triclinic C$_{16}$H$_{14}$IN$_3$Se$_2$ (space group P1); r2SCAN+rVV10; calculated lowest direct band-gap energy E$_{dir}$ 2.911 eV
triclinic C$_6$H$_{12}$S$_2$ (space group P$\bar{1}$), pressurized to 0.5 GPa; GLLB-SC; calculated lowest direct band-gap energy E$_{dir}$ 3.981 eV
monoclinic Ga$_2$AlAsSe$_3$ (space group Cm); WC; calculated lowest direct band-gap energy E$_{dir}$ 0.344 eV
monoclinic ordered GaTa$_{0.25}$Nb$_{0.75}$O$_4$ (space group C2), ε_[001] = -3.6%, uniaxial; hybrid DFT (HSE06); calculated lowest direct band-gap energy E$_{dir}$ 4.926 eV; E$_{strained}$ − E$_{unstrained}$ 13.00 meV atom⁻¹; σ$_{uniaxial}$ (tensile > 0) -10.73 GPa